[DFT (r2SCAN)] Ca4InO5 (100) (I4/m), terminated by half a plane of InO, with CaO beneath: work function = 2.58 eV
[r2SCAN with HSE06 band edges] PX-phase lead titanium oxide, N_O center, site 8h at 0.03 0.6 0: PL band width W(300 K) for electron capture by the 0 state = 0.63 eV
[r2SCAN+rVV10 with HSE06 band edges] silver indium ditelluride (I-42d), Ag_i center, in the growth that favours it most: formation energy for E_F in the middle of the band gap = 0.68 eV
[DFT (r2SCAN)] Zn2OS (110) (I-42d), Zn-terminated, with OS beneath, from the bulk band edges: E_vac − E_CBM = 4.48 eV
[hybrid DFT (HSE06)] bixbyite indium sesquioxide, Sn_In-Va_O associate: magnetic moment (q = +3) = 0 Bohr magnetons, magnetic moment (q = +1) = 0 Bohr magnetons
[r2SCAN+rVV10 with HSE06 band edges] zinc-blende magnesium selenide (F-43m), Co_Mg center (remark: further charges may be stable): PL band width W(300 K) for electron capture by the +1 state = 0.34 eV
[r2SCAN+rVV10] Ba2NiP (R3m): E_exf per unit area = 45.7 meV/Å^2, exfoliation energy = 169 meV/atom, monolayer density of states at the Fermi level = 0.60 per eV per atom, single-layer work function Φ = 2.97 eV, monolayer total magnetic moment = 1.05 μB per formula unit
[r2SCAN with HSE06 band edges] CdPdF6 (R-3), Li_Cd center (remark: further charges may be stable): E_ZPL (electron capture, initial charge 0) = 2.72 eV, Franck–Condon relaxation energy on electron trapping by the 0 charge state = 0.72 eV, average phonon energy ⟨ħω⟩ for electron trapping at a defect of charge 0 = 53 meV, lower limit on the Huang–Rhys factor for electron capture by a center of charge 0 = 13.5, classical electron capture barrier for charge state 0 = 1.40 eV, luminescence peak if a centre of charge 0 captures an electron radiatively = 2.01 eV
[DFT (r2SCAN)] GdCuO2 (P6_3/mmc), Va_Cu⁰ center, Cu-rich: defect formation enthalpy ΔH_f = 1.68 eV
[r2SCAN+rVV10 with HSE06 band edges] Ga5As3Se3 (Pmm2), C_As center, site 1c at 0.5 0 0.25, in the growth that favours it most: formation energy for E_F in the middle of the band gap = 1.54 eV
[r2SCAN with HSE06 band edges] HfSiO4 (I41/amd), interstitial Cl: E_ZPL (electron capture, initial charge 0) = 4.68 eV, Franck–Condon relaxation energy on electron trapping by the 0 charge state = 1.69 eV, average phonon energy ⟨ħω⟩ for electron trapping at a defect of charge 0 = 62 meV, lower limit on the Huang–Rhys factor for electron capture by a center of charge 0 = 27.0, classical electron capture barrier for charge state 0 = 1.33 eV, luminescence peak if a centre of charge 0 captures an electron radiatively = 2.99 eV
[DFT (r2SCAN)] Y6Ge3S14 (P3): first-neighbor distance r(Ge–S) = 2.20 angstrom, first-neighbor distance r(Y–S) = 2.72 angstrom
[r2SCAN+rVV10 with HSE06 band edges] Rb3Ac2BiS6 (C2/m), Pb on Bi's site, in the growth that favours it most: defect formation energy of the +1 charge state for E_F at the valence band edge = 0.00 eV, defect formation energy of the 0 charge state for E_F at the valence band edge = 0.55 eV, defect formation energy of the -1 charge state for E_F at the valence band edge = 1.48 eV
[PBE0] indium gallium zinc oxide (P2/m), F_i center, an ordered alloy (remark: F_i can rearrange into a lower defect): (0/−) thermodynamic transition level above the valence band edge = 1.29 eV
[DFT (r2SCAN)] BaAgScSe2S (001) (Cmcm), terminated by half a plane of BaAgS, with Se beneath: isotropic surface stress f (tensile positive) = 0.0 N/m
[DFT (r2SCAN)] CaBi2O4 (C2/c), self-trapped hole: energy gain of the trapped state over the delocalized state = 0.61 eV, level position above the VBM = 1.62 eV, energy cost of the lattice distortion = 1.01 eV, hopping barrier = 0.30 eV